DFT results

DFT-r2SCAN run on SrRh2As2 [I4/mmm], (103) surface finished: E_vac − EF = 3.9 eV
DFT-r2SCAN run on BaGa4O7 [C2/c, No. 15] finished: ρ_calc = 4.87 g/cm^3, energy above the convex hull of competing phases = 23 meV/atom, crystal binding energy relative to isolated atoms = 5.07 eV atom⁻¹
DFT-r2SCAN run on Ni3Pt13 [Amm2, No. 38] finished: lowest formation energy of an AB + BA antisite defect pair = -0.14 eV
r2SCAN+D4 run on PtAuSe4 [P2/m], neutral Se vacancy, Se-rich finished: defect formation energy = 0.8 eV
DFT-r2SCAN run on Ca3MnN3 [P63/m] finished: largest atomic magnetic moment = 1.56 Bohr magnetons, magnetisation μ0M = 0.00 T, E(lowest non-FM order) − E(FM) = -14 meV per magnetic atom
DFT-r2SCAN run on SrPt4P6 [C2/c, No. 15] finished: magnetization M = 0.0 μ_B/atom
r2SCAN+rVV10 run on Cs2AuH2 [I4/mmm, No. 139], (105) surface finished: E_vac − EF = 2.0 eV
DFT-r2SCAN run on AgMg2GaS4 [I-42m, No. 121], (102) surface finished: specific surface energy = 0.6 J/m^2
r2SCAN+U run on MnAl3Cr4O12 [P-1, No. 2] finished: shear modulus μ = 103 GPa, Young's modulus = 271 GPa
r2SCAN+rVV10 run on Zn(N3)2 [P21/c] finished: mean atomic volume = 13 Å³/atom
a hydrogen-like model (on r2SCAN's band mass) run on MgAu2HfO4 [P2/c, No. 13], substitutional nitrogen impurity at the oxygen site (NO) (remark: a hydrogen-like estimate) finished: acceptor transition level of the dopant relative to the valence-band maximum = 0.04 eV, depth ΔE of the deepest defect level from the closer of Ec and Ev = 0.04 eV
DFT-r2SCAN run on Mg3Hf5O13 [P1, No. 1], (10-2) surface finished: specific surface energy = 1.6 J/m^2
DFT-HSE06 run on Be6BN4 [P3m1] finished: calculated energy gap = 0.0 eV
r2SCAN+U run on Han purple (BaCuSi2O6) [I4/mmm, No. 139], (001) surface (remark: may be polar) finished: specific surface energy = 1.4 J/m^2
r2SCAN0 run on Ba24MgZr5O36 [P-1, No. 2] finished: calculated energy gap = 2.6 eV
DFT-r2SCAN run on Gd2IrO6 [P2/c] finished: incompressibility = 156 GPa
DFT-r2SCAN run on ReSiP [P3m1], (11-20) surface finished: E_vac − EF = 4.9 eV
DFT-r2SCAN run on BeZn2Si3As6 [I-42d, No. 122] finished: shear modulus μ = 53 GPa, Young's modulus = 130 GPa
DFT-HSE06 run on KNaCu2Se2 [P-3m1, No. 164] finished: calculated energy gap = 1.2 eV
DFT-r2SCAN run on ReAu5Bi3Sb9 [P-3, No. 147] finished: magnetization M = 0.0 μ_B/atom
DFT-r2SCAN run on TiMoB3 [Cmcm, No. 63], (010) surface finished: E_vac − EF = 4.2 eV
DFT-r2SCAN run on Li5AlHF7 [P2_13, No. 198] finished: incompressibility = 56 GPa
derived from a search for surface states (r2SCAN) run on Ca3MgCdO5 [Cm] finished: surface-to-bulk band gap ratio (semilocal DFT) = 84 %
DFT-HSE06 run on CaSnSe2 [P4/mmm, No. 123] finished: calculated energy gap = 0.0 eV
DFT-r2SCAN run on ThMgAl48Si10 [P4/m, No. 83] finished: calculated energy gap = 0.0 eV
DFT-r2SCAN run on Ca2YAu3 [Cmmm, No. 65], (010) surface (remark: on (010), nearest to Au and Ca) finished: DFT-r2SCAN reaction barrier for NH3 dissociation from the adsorbed molecular precursor = 0.86 eV, r2SCAN E_act for surface dissociation of NH3 (gas-phase initial state) = 0.11 eV, EFS(NH3 dissociation, adjacent fragments, r²SCAN) = -1.28 eV, ETS for NH3 dissociation in r2SCAN = 0.11 eV
DFT-r2SCAN run on brookite TiO2 finished: area-weighted mean surface energy from the Wulff construction = 0.98 J/m^2, dominant facet family's share of the equilibrium crystal shape (ECS) area = 36 %, equilibrium morphology flatness = 1.01, elongation of the crystal's equilibrium form = 1.2, Wulff shape sphericity Ψ = 0.94, 5 nm particle formation energy = -3.238 eV atom⁻¹; vs observed: mean surface energy = 1 J/m² (brookite, calorimetry)
r2SCAN+U run on CsNiO2 [I-42d, No. 122] finished: shear modulus μ = 27 GPa, Young's modulus = 71 GPa
DFT-r2SCAN run on BaPtSb [P6_3/mmc, No. 194], (10-14) surface finished: E_vac − EF = 3.6 eV
DFT-HSE06 run on Cs3K(TeO3)2 [P-3m1] finished: calculated direct gap Eg^dir = 4.75 eV
DFT-r2SCAN run on Ca2Pt(OH)2S2 [C2/m, No. 12] finished: mean atomic volume = 16 Å³/atom
HSE06 with spin-orbit coupling run on InSe [Pnnm, No. 58] finished: ΔEg (smallest vertical gap minus band gap, HSE06 with SOC) = 0.69 eV, HSE06 energy gap without minus with spin-orbit interaction = 0.01 eV